DFT results

[r2SCAN] orthorhombic Cu4La3Ge4 (space group No. 71): Im ε_inter at ħω = 0.5 eV = 21, Im ε_inter at ħω = 0.75 eV = 12, Im ε_inter at ħω = 1 eV = 12, Im ε_inter at ħω = 1.25 eV = 20, Im ε_inter at ħω = 1.5 eV = 22, Im ε_inter at ħω = 2 eV = 18
[r2SCAN] tetragonal Zn8Cu4Hf (space group No. 139): Im ε_inter at ħω = 3 eV = 14, Im ε_inter at ħω = 5 eV = 7.2
[r2SCAN] orthorhombic AuPdRhTi (space group No. 47): Im ε_inter at ħω = 0.5 eV = 12, Im ε_inter at ħω = 0.75 eV = 18, Im ε_inter at ħω = 1 eV = 27, Im ε_inter at ħω = 1.25 eV = 40, Im ε_inter at ħω = 1.5 eV = 51, Im ε_inter at ħω = 2 eV = 51
[r2SCAN] Sr2PtAuP2 (space group P-6m2): Im ε_inter at ħω = 0.5 eV = 0.50, Im ε_inter at ħω = 0.75 eV = 5.5, Im ε_inter at ħω = 1 eV = 9.0, Im ε_inter at ħω = 1.25 eV = 22, Im ε_inter at ħω = 1.5 eV = 15, Im ε_inter at ħω = 2 eV = 8.5